## gas-phase conversion of Hf(CH3O)3F to Hf(CH3O)4 via protonolysis by CH3OH with release of HF
transition-state theory with Eckart tunneling on PBE0-D3(BJ)//ωB97X-D3(BJ) results
remark: the same calculation in ωB97M-V missed its lab check on rates; in ωB97M-V at 300 °C it's limited by the products' separation, so only an upper bound
log10 k at 100 °C (high-pressure limit, k in cm³ molecule⁻¹ s⁻¹): -17.2
log10 k at 200 °C (high-pressure limit, k in cm³ molecule⁻¹ s⁻¹): -15.9
log10 k at 300 °C (high-pressure limit, k in cm³ molecule⁻¹ s⁻¹): -15.2
log10 k at 400 °C (high-pressure limit, k in cm³ molecule⁻¹ s⁻¹): -14.8